Computed values

Ruddlesden-Popper TiSr₂O₄ (space group I4/mmm, tetragonal) | DFT-HSE06 | calculated least direct gap: 3.76 eV | density: 5.05 g/cm³ | energy above competing phases: -11 meV/atom [measured: density 4.7 g/cm³]
Zn₃SeS₂ (space group P3m1, trigonal), neutral zinc vacancy defect (Vac_Zn) | r2SCAN+rVV10 | change of the net moment by a vacancy: 0.41 μB
Ta6CN2 (space group P-31m), (2-1-11) surface | DFT-r2SCAN | surface energy: 3.01 J/m2
Mo₂Nb₃Ta₂ (space group R3̄m, rhombohedral) | RPBE | adsorption energy of H by RPBE: -0.816 eV